DFT results

crystal & space group & case & method & remark & result \\
\hline
TaIrCo & No. 194 & (10$\bar{1}$0) face, film 11.0 angstroms in thickness & HISS+SOC & - & mean density of states in a window of roughly ±0.2 eV centred on E$_F$ 0.321 states/eV per atom \\
Ca2MnBr6 & C2/m & - & LDA+U & doubtful & CBM effective mass 1.23 m0 \\
Mn$_2$Pt$_5$Zn & No. 55 & - & SOGGA & doubtful: it includes the strain energy of another functional's geometry & ΔE$_f$ -0.37 eV/atom \\
Zr$_2$MoGe$_2$ & No. 127 & - & PBEsol+DMFT & - & maximum long-time d-shell magnetic moment in the paramagnetic phase 0.090 μB; maximum instantaneous local moment of a d shell 1.745 μB; quasiparticle mass renormalization 1.068 \\
SnGe3S2Te2 & Pm & Se substituting for S (5-fold site), 1 in 8 & r2SCAN meta-GGA & - & unit cell dimension a 6.207 Å; b 4.041 Å; unit cell dimension c 8.848 Å; avg. dopant–NN distance (5 neighbors) 2.856 Å; lattice volume change on a per-atom basis 0.664 % \\
Pt2Al & I4/mmm & neutral Al vacancy, 27-atom cell & r2SCAN meta-GGA & - & mean radial displacement of the defect's first coordination shell (positive outward) -0.038 Å; maximum atomic displacement in the host lattice 0.146 Å \\
NbCl$_3$Br & No. 12 & - & DFT-LDA & doubtful: it includes the strain energy of another functional's geometry & ΔE$_f$ -1.45 eV/atom \\
V$_3$Mo$_2$Ru & No. 65 & (010) face, film 19.2 angstroms in thickness & r2SCAN meta-GGA & - & work function 4.56 eV \\
BaPdNiGa & R3m & - & MACE-MPA-0 (machine-learned potential) & - & cell volume per atom 23.1 Å^3/atom \\
U$_2$BiN$_2$ & No. 139 & (101) face, film 11.0 angstroms in thickness & DFT-LDA & - & work function 2.66 eV \\
MgZn$_2$Te$_3$ & No. 36 & (010) face, film 11.4 angstroms in thickness & HSE06 hybrid DFT & - & computed band gap E$_g$ 2.68 eV \\
InGa$_2$N$_2$As & No. 156 & neutral vacant gallium site ($\mathrm{Va_{Ga}}$) (next to 4 As), 48-atom supercell & r2SCAN meta-GGA & doubtful & total spin moment per cell 0.333 μB; maximum local spin moment 0.051 μB \\
BaHfAs2 & P63/mmc & (11-20) surface, 4.0 Å film & r2SCAN meta-GGA & - & computed smallest direct gap 1.250 eV \\
Cd$_2$Zn$_4$S$_3$Se$_3$ & No. 156 & antimony at the sulfur position ($\mathrm{Sb_{S}}$) (site 1 of 3), site fraction 1/12 & DFT (PBEsol) & doubtful: the moment doesn't fit the electron count, so bands are partly filled on this k-mesh & total spin moment per cell 0.556 μB; maximum local spin moment 0.107 μB \\
BeHgS$_2$ & No. 122 & (110) face, film 3.8 angstroms in thickness & HSE06 hybrid DFT & - & electron affinity 3.51 eV \\
WAlO$_4$ & No. 12 & lead at the aluminum position ($\mathrm{Pb_{Al}}$), site fraction 1/6 & DFT-LDA & - & total spin moment per cell 0.999 μB; maximum local spin moment 0.671 μB \\